According to DFT (LDA), a (100)-oriented film of KNa2VSe4 (about 11 Å thick (on the ordered crystal's own axes)) has an electron affinity χ of 4.70 eV.
According to DFT-HSE06, a Na-for-Ta substitution in CuAl2-type Ta2Ni (1 in 16) has a near-Fermi-level density of states (DOS, window half-width ≈ 0.4 eV) of 0.663 states/eV per atom.
According to DFT-PBEsol, the (11-20) facet of Hf3N4 (space group R-3m, No. 166) (6.8 Å film) has a surface energy σ of 2.25 J/m².
At the vdW-DF-cx level, the (001) facet of Ti3Cu2O (space group P4132, No. 213) (6.6 Å film) shows a near-Fermi-level density of states (DOS, window half-width ≈ 0.2 eV) of 1.030 states/eV per atom.
At the DFT-r2SCAN level, neutral antisite Al on the Nb sublattice (site 1 of 2) in Nb4AlC2P (space group P-6m2, No. 187) (32-atom cell, from the pure elements) shows an E_f of 2.36 eV.
According to DFT-PBEsol, Y3GeC (space group Pm-3m) has a K0 of 88 GPa.
At the DFT-HSE06 level, a Zn-for-Mg substitution (next to 3 Mg, 1 Pd and 3 Rh) in Mg6Rh2Pd (space group P-3m1, No. 164) (1 in 24) shows a near-Fermi-level density of states (DOS, window half-width ≈ 0.4 eV) of 0.253 states/eV per atom.
According to r²SCAN+rVV10, Be2ZnCdSi4P8 (space group C2, No. 5) (remark: doubtful: it includes the strain energy of another functional's geometry) has an energy relative to the composition-weighted average of BeZnSi2P4 and BeCdSi2P4 in their Ama2 forms of -0.252 meV per atom.
At the DFT-PBEsol level, ordered Ba0.75Sr0.25O2 (space group Fmmm, No. 69) shows a mean atomic volume of 17.0 Å³ per atom.
At the DFT-r2SCAN level, a neutral Br vacancy (next to 3 Ca) in a sheet of Ca2MnBr6 (27-atom cell) shows a net spin magnetic moment per cell of 14 Bohr magnetons and a highest spin moment of any atom of 4.440 Bohr magnetons.
At the DFT-HSE06 level, a neutral Si-on-Ge antisite (next to 1 Si and 3 Sn) in Sn4SiGe3 (space group Pm) (32-atom cell) shows a computed HOMO-LUMO gap of 0.105 eV.
According to DFT-HSE06, OsBiSe (space group P21/c, No. 14) has a computed energy gap of 1.27 eV.
At the DFT-r2SCAN level, the (001) facet of Ti3Ga2N (space group P4132, No. 213) (6.8 Å film) shows a near-Fermi-level density of states (DOS, window half-width ≈ 0.2 eV) of 0.659 states/eV per atom.
According to DFT-r2SCAN, neutral interstitial Ga in Y6GaBi2 (space group P-62m, No. 189) (27-atom cell) has a near-Fermi-level density of states (DOS, window half-width ≈ 0.4 eV) of 0.982 states/eV per atom.
At the DFT-r2SCAN level, a neutral missing Ag atom in AuAg2In (space group I4/mmm, No. 139) (36-atom cell) shows a near-Fermi-level density of states (DOS, window half-width ≈ 0.4 eV) of 0.291 states/eV per atom.
At the DFT-HSE06 level, a (110)-oriented film of Ti3V (about 11 Å thick, with Hf for the outermost Ti) shows a workfunction of 3.00 eV.
According to DD-r²SCANH, neutral antisite Cd on the Ni sublattice in NiCdF6 (space group R-3, No. 148) (32-atom cell) has a computed HOMO-LUMO gap of 2.523 eV, a net spin magnetic moment per cell of 2 Bohr magnetons and a highest spin moment of any atom of 0.312 Bohr magnetons.
According to DFT-r2SCAN, HfNbMo2N4 (space group P3m1, No. 156) has a near-Fermi-level density of states (DOS, window half-width ≈ 0.4 eV) of 0.489 states/eV per atom.
At the DFT-r2SCAN level, HfZrRuRh (space group F-43m, No. 216) shows a ΔEf of -0.80 eV/atom.
At the DFT-r2SCAN level, neutral antisite Sn on the In sublattice (site 1 of 2) in YIn2SnSe4 (space group P2/m, No. 10) (32-atom cell, from the pure elements) shows an E_f of 0.07 eV.
According to DFT-HSE06, the (10-10) facet of BaPdO3 (space group P63mc, No. 186) (4.9 Å film) has a surface energy σ of 0.49 J/m².
At the TM level, an In-for-Sn substitution in La9ScSn2 (space group P4/mmm, No. 123) (1 in 4) shows a near-Fermi-level density of states (DOS, window half-width ≈ 0.4 eV) of 1.334 states/eV per atom.
According to r²SCAN+D3(BJ), the (11-20) facet of Sc5C (space group R-3m, No. 166) (6.5 Å film) has a near-Fermi-level density of states (DOS, window half-width ≈ 0.2 eV) of 1.320 states/eV per atom.
According to DFT-PBEsol, Ni substituting for Al in Zr2FeAl3 (space group P63/mmc) (1 in 18) (remark: not the ground state; doubtful) has a near-Fermi-level density of states (DOS, window half-width ≈ 0.4 eV) of 0.885 states/eV per atom, a spin polarization near the Fermi level of 0.52 %, a net spin magnetic moment per cell of 0.358 Bohr magnetons and a highest spin moment of any atom of 0.967 Bohr magnetons.